an SnS-type monolayer of SiGeS2 (Si and S above, Ge and S below), in a form that is relaxed from a start with the two planes slid opposite ways, and the metals close together between the chalcogens, on the polar form's lattice
functional: r²SCAN+rVV10
remark: not checked against measurements; the gap closes away from the polar form, so it's sensitive to the k-mesh
energy measured from that of the polar phase: -184.84 meV per 4-atom cell

SnS-type SnGeSeTe monolayer with Ge and Se on top and Sn and Te on the bottom, in a form with the polar displacement turned along the zigzag axis, on the polar form's lattice
functional: r²SCAN+rVV10
remark: not checked against measurements; the gap closes away from the polar form, so it's sensitive to the k-mesh
energy measured from that of the polar phase: 340.57 meV per 4-atom cell

SnS-type PbGeSSe monolayer with Ge and Se on top and Pb and S on the bottom, in a form with no polar shift, on the polar form's lattice
functional: r²SCAN
remark: not checked against measurements
energy measured from that of the polar phase: 162.08 meV per 4-atom cell

one monolayer of SiGeSe2 in the SnS structure type, oriented with Si,Se above and Ge,Se below, in a form that is relaxed from a start with the two planes slid opposite ways, and the metals close together between the chalcogens, on the polar form's lattice
functional: r²SCAN
remark: not checked against measurements; the gap closes away from the polar form, so it's sensitive to the k-mesh
energy measured from that of the polar phase: -245.11 meV per 4-atom cell

SnS-type Janus monolayer Si2SeTe having Si–Se atoms on the top face and Si–Te atoms on the bottom face, in a form with no polar shift, on the polar form's lattice
functional: r²SCAN
remark: not checked against measurements; the gap closes away from the polar form, so it's sensitive to the k-mesh
energy measured from that of the polar phase: 837.11 meV per 4-atom cell

monolayer of PbSe isostructural with SnS, in a form with no polar shift, on the polar form's lattice
functional: r²SCAN
remark: not checked against measurements; it has no polar well
energy measured from that of the polar phase: 0.00 meV per 4-atom cell

SnS-type SnGeSSe monolayer with Ge and S on top and Sn and Se on the bottom, in a form with the polar displacement along the diagonal, on its own relaxed lattice
functional: LDA
remark: not checked against measurements
energy measured from that of the polar phase: 28.43 meV per 4-atom cell

one monolayer of PbSnS2 in the SnS structure type, oriented with Sn,S above and Pb,S below, in a form with no polar shift, on the polar form's lattice
functional: LDA
remark: not checked against measurements
energy measured from that of the polar phase: 1.41 meV per 4-atom cell

monolayer of SiS isostructural with SnS, second-lowest form kept from a search in a 2×2 cell, on the polar form's lattice, space group Pc
functional: r²SCAN+rVV10
remark: not checked against measurements; the gap closes away from the polar form, so it's sensitive to the k-mesh; the gap closes, so it's sensitive to the k-mesh; only roughly relaxed, and may have returned to the polar or another known form
energy measured from that of the polar phase: -392.00 meV per 4-atom cell

monolayer of SnSe isostructural with SnS, at +2% biaxial strain, in a form that is relaxed from a start with the two planes slid opposite ways, and the metals close together between the chalcogens, on the polar form's lattice
functional: r²SCAN
remark: not checked against measurements
energy measured from that of the polar phase: 151.75 meV per 4-atom cell

SnS-type Janus monolayer Ge2SSe having Ge–S atoms on the top face and Ge–Se atoms on the bottom face, in a form that is relaxed from a start with the two planes slid opposite ways, and the metals close together between the chalcogens, on the polar form's lattice
functional: r²SCAN+rVV10
remark: not checked against measurements; the gap closes away from the polar form, so it's sensitive to the k-mesh
energy measured from that of the polar phase: -21.93 meV per 4-atom cell

an SnS-type monolayer of PbGeSe2 (Ge and Se above, Pb and Se below), in a form with the polar displacement turned along the zigzag axis, on the polar form's lattice
functional: r²SCAN+rVV10
remark: not checked against measurements
energy measured from that of the polar phase: 152.73 meV per 4-atom cell